Calculated properties

[HSE06 ΔSCF on r²SCAN+rVV10 geometries] bare h-La2O3(0001), surface O atom (bonded to H and 3 La; donating an H bond to O; 0.4 Å above the adsorbate-free surface's top heavy atom) beside reacted MeOH (split into CH3O (on La) and H (on La and O)), coverage 0.83 × 10¹⁴ cm⁻² (remark: its lab check passed, but had no case like this; the substrate's O line converged slowly; other products may be lower; a little less sure, as it converged slowly): oxygen 1s core-electron binding energy shift (ΔCEBE) from the same level in the substrate = 2.21 eV
[r2SCAN] Al-doped Si (Fd-3m, 3.12 at.% substitutional Al, 1.5×10²¹ cm⁻³), periodically doped with neutral impurities, r2SCAN cell parameters from before doping (remark: not checked against measurements): computed strain-induced band-gap shift (dopant lattice strain only) = 0.014 eV
[PBEsol] tetragonal (P42/nmc) Hf0.25Zr0.75O2 with Ce on 3.12% of the cation sites, stress-free, one quasi-random Zr24Hf7CeO64 cell (remark: not checked against measurements): mean high-frequency relative permittivity = 5.58
[ωB97M-V//ωB97X-D3(BJ)] silylation channel of the gas-phase MoOCl4 + SiH4 reaction leading to MoO(SiH3)Cl3 + HCl (remark: not checked against measurements): reaction enthalpy ΔH_r (298 K) = 11.7 kJ/mol, ΔG of reaction at 100 °C and 1 bar = 5.9 kJ/mol, ΔG of reaction at 200 °C and 1 bar = 4.4 kJ/mol, ΔG of reaction at 300 °C and 1 bar = 2.8 kJ/mol, ΔG of reaction at 400 °C and 1 bar = 1.1 kJ/mol
[HSE06 (partly with r²SCAN force constants) + T-matrix and Boltzmann transport] 3C-SiC, scandium substitutional on carbon (ScC), charge state +1, off-site Sc (interstitial–vacancy-like), free-carrier scattering neglected, defect concentration 1×10²⁰ cm⁻³ (remark: the same calculation in r2SCAN missed its lab check on dopants that give free carriers; the defect's scattering is probably a little low; may not be converged in the phonon mesh; from a small supercell, whose images affect the defect strongly): κ_L (300 K, defect IFC perturbation only) = 215 W m⁻¹ K⁻¹
[optB88-vdW//rev-vdW-DF2] Al(CH3)3 on the Al/Ir-terminated (110) surface of IrAl (remark: the same calculation in rev-vdW-DF2 missed its lab check; a bond is so stretched that an adsorbate may be little more than its pieces; some starts fell apart, so it may be short-lived): adsorption energy E_ads (negative = bound) = -1.77 eV, formation energy E_f with respect to solid aluminum and gaseous CH4 and H2 = 0.06 eV
[r²SCAN+rVV10] a rearranged form of bare monoclinic HfO2(001), after adsorbing 0.9 HF per nm², 1.05 nm² cell (remark: from a provisional projection): ⟨ICOHP⟩ of intact Hf–O back bonds, before modification, surface Hf sites taking up 1 added F = -5.57 eV, ⟨ICOHP⟩ of intact Hf–O backbonds, after modification, surface Hf with 1 added F = -4.76 eV
[LDA] antipolar orthorhombic (Pbca) Hf0.5Zr0.5O2 with Al on 12.5% of the cation sites and Ta on 12.5% of the cation sites, stress-free, one quasi-random Hf12Zr12Al4Ta4O64 cell (remark: not checked against measurements): pseudocubic lattice parameter, shortest axis = 4.902 angstrom, b_pc (a_pc ≤ b_pc ≤ c_pc) = 4.969 angstrom, longest pseudocubic lattice parameter = 5.133 angstrom
[LAK on r²SCAN geometries] amorphous InGaZnO4 of low density (5.24 g/cm³), Zn atom (bonded to 3 O and 1 H; to 4 O without the defect; 2.00 Å from the defect) at an O vacancy holding one H (charge -1; as H on metal; the missing O was bonded to 2 Ga and 1 Zn; nearest metals Ga at 1.8 Å, Zn at 2.0 Å, Ga at 2.8 Å, Zn at 3.1 Å and Zn at 3.6 Å) (remark: such values missed their lab check; a learned potential made the glass; it may ionize in a larger cell; metals trap two of the electrons, and in HSE06 such forms are almost never as stable as charge +1): QCC C_Q for Zn-67 = 42.3 MHz
[rev-vdW-DF2//r²SCAN+rVV10] PH3 adsorbate on a substrate-free MoS2 monolayer, undissociated, 0.72 molecules/nm² (remark: not checked against measurements): adsorption energy (negative if bound) = -0.19 eV
[ωB97M-V//ωB97X-D3(BJ)] gaseous SnClBr, name: bromochlorotin: Sn 5p character of the added electron's orbital in the geometry-optimised anion = 87 %, Br 4p character of the added electron's orbital in the geometry-optimised anion = 6 %, Cl 3p character of the added electron's orbital in the geometry-optimised anion = 5 %, root-mean-square radius of the excess electron's orbital at the optimized anion geometry = 2.1 angstrom
[ωB97M-V//ωB97X-D3(BJ)] gas-phase dissociation InH(OEt) → InH + OEt (remark: not checked against measurements; a structure keeps a stray imaginary mode): dissociation energy at 0 K = 1.75 eV
[scalar-relativistic r²SCAN] niobium–cadmium neutral-atom pair in isolation, most stable electronic state found within the spin-unrestricted approach: ⟨S²⟩ at 0.3 Å = 8.76, ⟨S²⟩ at 0.35 Å = 8.76, ⟨S²⟩ at 0.4 Å = 0.94, ⟨S²⟩ at 0.45 Å = 3.76, ⟨S²⟩ at 0.5 Å = 8.77, ⟨S²⟩ at 0.6 Å = 3.78
[transition-state theory on ωB97M-V//r²SCAN+rVV10] SiOCH, modeled as methylated amorphous SiO2 with 2.8 Si-CH3 and 1.4 OH per nm², reaction C4H11O3Si* + H* → C4H10 + H2O3Si* at a full inhibitor layer of butyltrihydroxysilane (bound by Si(nBu)(OH)3 → SiC4H11O3* + H*; 2.8 per nm²), supercell area of 1.45 nm² (remark: r2SCAN+rVV10 missed its lab check on layers' densities and losses; one patch of a glass that a learned potential made; the slab may have a lower form): E_a(forward, 250 °C) in the Arrhenius rate law = 2.54 eV, common logarithm of the forward-reaction rate coefficient in s⁻¹ at 250 °C = -11.6, common logarithm of the rate coefficient for the reverse process (per second) at 250 °C = -21.1, decadic logarithm of the rate constant for release of the gaseous product from the surface in s⁻¹ at 250 °C = 12.8
[r²SCAN+rVV10] single Ge atom adsorbed on the bare Ta-terminated θ-TaN(0001) surface (remark: not checked against measurements; the program warned about an electronic state; the slab's magnetism may be an artefact): adatom adsorption energy E_ads (gas-phase atom as zero, negative if bound) = -5.225 eV
[HSE06 on r²SCAN+rVV10 geometries] 5-layer stack of BN in Ab Bc Ab Ba Ab stacking, stacking sequence read from the bottom up, capital letters denote anions (remark: not checked against measurements): computed band gap = 5.62 eV
[rev-vdW-DF2] CH2C(O)CHC(CH2)O adsorbed on Ru(0001) precovered with 3.9 O per nm², 1.02 nm² cell (remark: this method missed its lab check on clean surfaces): formation energy E_f with respect to gaseous CH4, H2O and H2 = 4.07 eV, shift in adsorption energy vs. the clean surface (positive if weaker) = 0.43 eV
[r2SCAN] amorphous In-Ga-Zn-O (In:Ga:Zn = 1:3:6), O atom (bonded to 1 In, 1 Ga and 2 Zn; 2.84 Å from the defect) at an O vacancy holding one H (charge -1; as H on metal; the missing O was bonded to 1 In, 1 Ga and 2 Zn; nearest metals Ga at 1.9 Å, Zn at 2.0 Å, Zn at 2.3 Å, In at 2.9 Å and Zn at 3.5 Å) (remark: not checked against measurements; a learned potential made the glass; it may ionize in a larger cell; metals trap two of the electrons, and in HSE06 such forms are almost never as stable as charge +1; without the cell's charged background, about 0.2 eV higher per unit of positive charge; with the core hole its sign may differ): initial-state chemical shift of the O 1s binding energy from its mean in the defect-free film = -0.07 eV, O 1s binding energy shift in the initial-state approximation, relative to the same atom without the defect = -0.07 eV
[HSE06 ΔSCF on r²SCAN geometries] amorphous oxide of In and Zn in the atomic ratio 5:1, Zn atom (neighbours O at 1.89, 1.92, 2.00 and 2.01 Å; nearest metal In at 2.93 Å), quenched structure 2, no defects (remark: not checked against measurements; a learned potential made the glass): Zn 2p core-level shift (CLS) from the mean Zn binding energy in the pristine film = 0.00 eV
[HSE06 ΔSCF on r²SCAN geometries] amorphous oxide of In and Ga in the atomic ratio 1:1, In atom (neighbours O at 2.09, 2.15, 2.17 and 2.24 Å; H at 1.90 Å; nearest metal In at 3.21 Å; 1.9 Å from the defect) at an O vacancy holding one H (charge -1; as H on metal; the missing O was bonded to 4 In; nearest metals In at 2.1 Å, In at 2.3 Å, In at 2.3 Å, In at 2.6 Å and Ga at 3.1 Å) (remark: not checked against measurements; a learned potential made the glass; it may ionize in a larger cell; metals trap two of the electrons, and in HSE06 such forms are almost never as stable as charge +1; without the cell's charged background, about 0.2 eV higher per unit of positive charge): In 3d core-level shift (CLS) from the mean In binding energy in the pristine film = -0.07 eV
[r²SCAN-D4//ωB97X-D3(BJ)] gas-phase dissociative ionization e⁻ + SiMe2(OH) → SiMe2 + OH⁺ + 2 e⁻ (remark: not checked against measurements): thermodynamic threshold (T = 0 K) = 17.50 eV
[r2SCAN] amorphous In-Ga-Zn-O (In:Ga:Zn = 5:1:6), O atom (bonded to 2 In and 2 Zn; 3.05 Å from the defect) at an O vacancy holding one H (charge +1; as H on metal; the missing O was bonded to 1 In, 1 Ga and 1 Zn; nearest metals Zn at 1.8 Å, Ga at 2.0 Å, In at 2.7 Å, Zn at 3.3 Å and Zn at 3.4 Å) (remark: not checked against measurements; a learned potential made the glass; without the cell's charged background, about 0.2 eV higher per unit of positive charge; with the core hole its sign may differ): initial-state chemical shift of the O 1s binding energy from its mean in the defect-free film = 0.22 eV, O 1s binding energy shift in the initial-state approximation, relative to the same atom without the defect = 0.04 eV
[PBEsol ΔSCF on r²SCAN+rVV10 geometries] clean GaAs(110) slab, surface As atom (bonded to 3 Ga, and to Zn of the adsorbate; 0.2 Å below the adsorbate-free surface's top heavy atom) beside reacted ZnEt2 (split into C2H5Zn (on As) and C2H5 (on Ga)), coverage 0.74 × 10¹⁴ cm⁻² (remark: its lab check passed, but had no case like this; other products may be lower): arsenic 3d5/2 core-electron binding energy shift (ΔCEBE) from the same level in the substrate = 0.09 eV
[RPBE on r²SCAN+rVV10 geometries] one Ta atom on suspended single-layer 1H-MoS2 with one O substituting for S on the upper side (remark: not checked against measurements; a lower state that displaces an atom of the sheet isn't counted): E_b for penetration through the sheet, from the most stable site = 2.75 eV